Simulation summary

Crystal & Symmetry & Case & Theory & Remark & Surface energy [J/m2] \\
\hline
Ni3Al & Pmmn & (100) surface, 6.1 Å film & HSE12s & doubtful: it includes the strain energy of another functional's geometry & 1.88 \\